ordered Ba0.25Sr0.75O (space group Pm-3m), +1% (001) biaxial strain | HISS | lowest zone-center optical phonon frequency (negative if imaginary) 91.74 cm-1
Mo-Fe compound MoFe5 (space group C2/m) | DFT-PBEsol | near-Fermi-level density of states (DOS, window half-width ≈ 0.2 eV) 0.783 states/eV per atom | spin polarisation near the Fermi level 14.98 % | polycrystalline shear modulus in the Voigt-Reuss-Hill approximation 95.54 GPa | modulus of elasticity (Hill average) 251.1 GPa | maximum spin magnetic moment on a single atom 2.285 μB | Poisson's ratio (Hill) 0.314
Cu-Ag-Au compound Cu10AgAu (space group C2/m) | DFT-PBEsol | speed of sound (longitudinal, polycrystalline) 4.697 km/s | transverse sound velocity vt of the polycrystalline aggregate 2.226 km/s | Debye temperature from elastic constants 323.1 K
ordered Mg0.5Zn0.5TlF3 (space group Fm-3m) | HISS+SOC | volume 14 Å3/atom
MgAs2O6 (space group P-31m), -2.4% uniaxial strain along [11-20], other dimensions held | DFT (LDA) | elastic strain energy 6.470 meV atom⁻¹ | applied uniaxial stress (σ > 0 for tension) -8.777 GPa
BeAg2GeSe4 (space group I-42m) | DFT-r2SCAN | volume 23 Å3/atom
PuCl3 (space group P63/m), +3% biaxial strain in the (0001) plane | PBEsol+SOC | maximum spin magnetic moment on a single atom 4.649 μB | maximum absolute local orbital moment 3.433 μB
ordered Sn0.2Ge0.8S0.2Se0.8 (space group R3m), -3% uniaxial deformation along [0001] | DFT-PBEsol (remark: doubtful: it relaxed to a cell whose proportions differ from the given one's by over 8%) | lowest zone-center optical phonon frequency (negative if imaginary) 26.38 cm-1
stannite Cu2HgSnS4, -2% uniaxial deformation along [110] | r2SCAN+SOC | elastic strain energy 1.990 meV atom⁻¹ | applied uniaxial stress (σ > 0 for tension) -1.491 GPa
VRuO4 (vanadium ruthenium oxide) (space group Cmmm), lattice fixed to that of TaRuO4 | DFT-HSE06 | net magnetization 0.5 μ_B/atom
Mg2CuGaSe4 (magnesium copper gallium selenide) (space group I-42m) | DFT-PBEsol | Debye temperature from elastic constants 248.7 K
AuZrPO5 (space group C2/c) | DFT-PBEsol | formation energy -2.2 eV per atom